Within GGA-PBEsol, Ta2CSi (space group #31) is found to have an elastic Debye temperature of 407.3 K.
Within r²SCAN, Pd2In3 (space group P-3m1) (+1% uniaxial strain along [11-20]) is found to have a density of 9.236 g/cm³, a mean distance to the nearest neighbour of 2.750 Å, a shortest distance from In to its first shell of neighbours of 2.750 Å, a longest distance from In to its first shell of neighbours of 3.304 Å and a mean transverse strain of -0.327 %.
Within r2SCAN+rVV10, RuNiGaAl (space group Pmmm) is found to have a density of states within about 0.2 eV of the Fermi level of 0.264 states/eV per atom and a mean Fermi velocity of 5.701 10⁵ m/s.
Within GGA-PBEsol, Sc4Au6CuPd (space group #107) is found to have a lowest optical phonon at the zone centre (negative if imaginary) of 45.19 cm⁻¹.